{"formula": "thallium manganese iron chloride TlMnFeCl6", "sg": "P312", "xc": "r2SCAN+U+rVV10", "magnetic moment per atom [μ_B/atom]": 0.00}
{"formula": "CoNi2Pt6", "sg": "P-1", "xc": "DFT-r2SCAN", "magnetic moment per atom [μ_B/atom]": 0.68}